HISS gives a carbon vacancy near the interface of SiO<sub>2</sub> with the two polar faces of 4H-SiC in model 3 (1.2 Å into the 4H-SiC from interface 1, the Si face, (0001), of 4H-SiC against SiO2, at a site bonded to 4 Si) (remark: one site in one model; a metastable level in HSE06; the defect moves or rebonds away from this site; the same calculation in HSE06 missed its lab check) a transition level above valence band of 4H-SiC (+2/+1) of 1.85 eV and a transition level above valence band of 4H-SiC (+1/0) of 1.60 eV.